Q: What does r²SCANh give for cubic Ge7Si [P-43m] (remark: without LO-TO splitting)?
A: The highest zone-center phonon is 394 cm-1.